{"compound": "reaction of HF with SiH2(OH)–Ge(SiH3)3 (model compound for SiGe) that cleaves the Si–Ge linkage in aqueous solution", "system": "3 additional explicit water molecules, 1 M etchant, associative pathway, not the lowest path found", "method": "PBE0-D3(BJ)/SMD//B3LYP-D4", "remark": "this method missed its lab check; the vibrations don't confirm a saddle; ωB97M-V's barriers for Ge and SiGe are far above those from measured etch rates", "Gibbs energy barrier at 25 °C (largest rise from the reactants or any minimum reached first) [kJ/mol]": 57.5}
{"compound": "zinc-blende InP", "space_group": "F-43m", "system": "vacancy of In, charge -1, spin 1, about C2v symmetry", "method": "HSE06", "remark": "a lower, rearranged state exists; the ground state is unsure", "net spin on all the In atoms [electrons]": 0.08, "net spin on all the P atoms [electrons]": 1.92}